First-principles data

Crystal; Symmetry; Case; Functional; Remark; Substitution energy [eV]
WTaSe3Te; P3m1; Sb substituting for W, 1 in 4; DFT-LDA; doubtful: it includes the strain energy of another functional's geometry; 3.19
cubic GeC7; P-43m; point defect B_Ge, 1 out of 8; r²SCAN+rVV10; doubtful: it includes the strain energy of another functional's geometry; -4.62
rhombohedral HfTaC2; R-3m; point defect Zr_Hf, 1 out of 7; DFT-LDA; doubtful; 0.09
β-silicon nitride; P63/m; point defect B_Si, 1 out of 12; SevenNet-0 (machine-learned potential); -; 2.27
hexagonal TaMoS2Se2; P-6m2; point defect Te_Se, 1 out of 8; DFT-LDA; doubtful: it includes the strain energy of another functional's geometry; 0.68
HfZrTi2Si4; P-1; Ga substituting for Si (next to 1 Hf, 2 Si, 4 Ti and 2 Zr), 1 in 16; DFT (PBEsol); -; 0.54
orthorhombic HInO2; Pmn21; point defect F_O (4-fold site), 1 out of 16; DFT (PBE); -; -0.36
monoclinic Al3As2Sb; Cm; point defect Ge_Al (next to 3 As and 1 Sb), 1 out of 15; PET-OMAD-S (machine-learned potential); -; 1.01
trigonal Pb6SeTe5; P-3m1; point defect Bi_Pb (site 3 of 3), 1 out of 18; PET-OMat-S (machine-learned potential); -; 0.70
triclinic Na2Mn3O7; P-1; point defect N_O (site 5 of 7), 1 out of 14; DFT (PBEsol); -; 3.58
KBBF (KBe2BO3F2); -; point defect Ge_B, 1 out of 4; DFT (PBE); -; 4.59
monoclinic PbSbS2Br; C2/m; point defect As_S (4-fold site), 1 out of 12; r2SCAN meta-GGA; doubtful; 1.55
rhombohedral ordered NiGe0.25Si0.75; R3; point defect Al_Ge, 1 out of 4; PET-OMAD-S (machine-learned potential); -; -1.31
cubic HAlO2; Pa-3; point defect F_O, 1 out of 16; r2SCAN meta-GGA; -; 3.22
beta-PbO; Pbcm; Ag substituting for Pb, 1 in 16; rVV10; -; 2.96
triclinic ordered AlP0.2As0.4Sb0.4; P1; point defect S_As (site 1 of 2), 1 out of 6; DFT (PBE); -; 0.32